Calculated properties

Formula; Space group; System; Functional; Remark; Result
HfTa3Nb2N6; P3m1; neutral V(Hf) center, 48-atom cell, from the pure elements; DFT-HSE06; doubtful: it includes the strain energy of another functional's geometry; formation enthalpy 1.4 eV
Ca2SnBiO6; R3; neutral H interstitial, 30-atom cell, from the pure elements; DFT-PBEsol; -; formation enthalpy 1.0 eV
Ba2Pd6GeAs; R-3m; -; SevenNet-0 (machine-learned potential); -; "elastic stiffness constant C44 30.48 GPa; Poisson's ratio (Voigt–Reuss–Hill average) 0.359; longitudinal sound speed in the polycrystalline material 3.885 km/s; polycrystalline shear wave velocity 1.822 km/s; Debye temperature from elastic constants 216.3 K"
Fe3Al2Si; P63/mmc; (10-10) surface, 12.4 Å film; DFT-HSE06; -; calculated energy band gap 0.0 eV